{"formula": "wurtzite AlN", "sg": "P63mc", "case": "Mg on Al's site", "xc": "the study of a defect (r²SCAN, against HSE06's band edges, with one trapped carrier's self-interaction removed)", "E_f(defect) at E_F = (E_V + E_C)/2 for the most favorable chemical potentials [eV]": 0.45}
{"formula": "BaTi₅O₁₁ (barium pentatitanate)", "sg": "P2₁/c", "case": "Sc substitutional on Ti", "xc": "the study of a defect (r²SCAN, against HSE06's band edges)", "E_f(defect) at E_F = (E_V + E_C)/2 for the most favorable chemical potentials [eV]": 0.68}
{"formula": "alpha-Y₂TiO₅", "case": "Be interstitial defect", "xc": "the study of a defect (r²SCAN, against HSE06's band edges, with one trapped carrier's self-interaction removed)", "E_f(defect) at E_F = (E_V + E_C)/2 for the most favorable chemical potentials [eV]": -1.33, "interstitial E_f at E_F = E_g/2 (elemental chemical potential) [eV]": -2.31}
{"formula": "Ga₄SnSb₂Te", "sg": "I4̄2m", "case": "H interstitial defect", "xc": "the study of a defect (r²SCAN+rVV10, against HSE06's band edges)", "E_f(defect) at E_F = (E_V + E_C)/2 for the most favorable chemical potentials [eV]": 1.69}
{"formula": "ZnO (zinc monoxide)", "case": "F interstitial defect", "xc": "the study of a defect (r²SCAN, against HSE06's band edges, with one trapped carrier's self-interaction removed)", "E_f(defect) at E_F = (E_V + E_C)/2 for the most favorable chemical potentials [eV]": 2.63, "interstitial E_f at E_F = E_g/2 (elemental chemical potential) [eV]": -0.17}
{"formula": "LN-type zinc metatitanate", "case": "Y substitutional on Ti", "xc": "the study of a defect (r²SCAN, against HSE06's band edges, with one trapped carrier's self-interaction removed)", "E_f(defect) at E_F = (E_V + E_C)/2 for the most favorable chemical potentials [eV]": 1.07}
{"formula": "ordered Cd₀.₈Zn₀.₂Te", "sg": "R3m", "case": "Na substitutional on Cd", "xc": "the study of a defect (r²SCAN+rVV10, against HSE06's band edges, with one trapped carrier's self-interaction removed)", "E_f(defect) at E_F = (E_V + E_C)/2 for the most favorable chemical potentials [eV]": 0.56}
{"formula": "ordered Ba₀.₂₅Sr₀.₇₅O", "sg": "Pm3̄m", "case": "K substitutional on Sr", "xc": "the study of a defect (r²SCAN, against HSE06's band edges, with one trapped carrier's self-interaction removed)", "E_f(defect) at E_F = (E_V + E_C)/2 for the most favorable chemical potentials [eV]": -1.16, "ΔH_f of the defect at E_F = E_VBM + E_g/2 on its energetically preferred site, in its most favorable growth limit [eV]": -1.16}